We ran PET-OMat-S (machine-learned potential) on HgSbTeI [Cm] and found that its bulk elastic modulus is 14 GPa.
When HfZrMo4O16 [C2, monoclinic] is calculated with MACE-MPA-0 (machine-learned potential), the bulk elastic modulus is 96 GPa.
When HgGeSe [P3m1, trigonal] is calculated with PBEsol, the bulk elastic modulus is 33 GPa.
When CuInSn [P42/mmc] is calculated with PBEsol, the bulk elastic modulus is 73 GPa.